Simulation summary

According to rev-vdW-DF2, an ordered monolayer of the thiol C4H10S (R-SH → RS* + ½ H2, R = butyl) on Rh(111) (clean surface) (5.36 molecules per nm², 1 per cell) (remark: this kind of calculation missed its lab check) has a film thickness from the topmost atom of the uncoated substrate to the topmost atom of the monolayer, ignoring hydrogen of 7.1 angstrom.
According to r²SCAN, an O atom (bonded to 4 Zn; 3.76 Å from the defect) at interstitial H (charge +1; as a hydroxyl; nearest metals Zn at 2.4 Å, In at 2.7 Å, In at 2.9 Å, Zn at 2.9 Å and In at 2.9 Å) in amorphous InGaZnO4 (a-InGaZnO4) (remark: not checked against measurements; a learned potential made the glass; includes a lasting rearrangement of the glass; without the cell's charged background, about 0.2 eV higher per unit of positive charge; with the core hole its sign may differ) has an initial-state oxygen 1s core-electron binding energy minus its mean value in the film without defects of -0.27 eV and a ΔE_B(O 1s, initial state) with respect to the same site in the defect-free cell of -0.27 eV.